DFT results

compound, symmetry, functional, "ΔEg (smallest vertical gap minus band gap, HSE06 with SOC) [eV]", HSE06 energy gap without minus with spin-orbit interaction [eV]
Cu2MgGeTe4, "I-4, no. 82", HSE06 with spin-orbit coupling, 0.13, 0.22